transition-state theory on RPBE//r²SCAN+rVV10 gives the etch step (*O)2SiF2 + HF(g) + HF(g) → (*O)SiF3 + *OH + HF(g) (HF breaking the Si-O back bond, with a second HF as the proton's relay; once the site has reacted with 1 HF) on α-quartz SiO₂(101̄0) with 7.6 vicinal silanols per nm² (1.31 nm² cell) (remark: r2SCAN+rVV10 missed its lab check on barriers; a higher saddle may lie on the way) a log10 of the forward rate constant (s⁻¹) at 25 °C, starting from the adsorbed reactant of -33.1, a log10 of the forward rate constant (s⁻¹) at 250 °C, starting from the adsorbed reactant of -14.4 and a log10 of the forward rate constant (s⁻¹) at 600 °C, starting from the adsorbed reactant of -4.4.